Computed values

According to PBEsol ΔSCF on r²SCAN+rVV10 geometries, a surface Al atom (bonded to F and 3 N; 1.7 Å below the adsorbate-free surface's top heavy atom; one of 2 alike) beside intact adsorbed TiCl4 on AlN(0001) surface with three F atoms per four surface Al atoms (coverage 1.00 × 10¹⁴ cm⁻²) (remark: its lab check passed, but had no case like this; the slab has an unscreened polarization field; the slab's own field lowers the top's lines by roughly 0.55 eV against the substrate's; its calibration, in a metal, may not carry over; a bond of the surface opens) has an Al 2p3/2 core-level binding energy (CLBE, from the surface's pre-adsorption vacuum level, aligned to one measured peak) of 79.57 eV. At the PBEsol ΔSCF on r²SCAN+rVV10 geometries level, a surface Al atom (bonded to 5 O, and to O of the adsorbate; 1.9 Å below the adsorbate-free surface's top heavy atom) beside intact adsorbed Hf(OEt)4 on OH-terminated amorphous Al2O3 (7.2 OH nm⁻²) (coverage 0.45 × 10¹⁴ cm⁻²) (remark: its lab check passed, but had no case like this; one small patch, and a learned potential made the glass; the surface is metastable, as it has a lower form; its calibration, in a metal, may not carry over; a bond of the surface opens) shows an Al 2p3/2 core-level binding energy (CLBE, from the surface's pre-adsorption vacuum level, aligned to one measured peak) of 79.09 eV.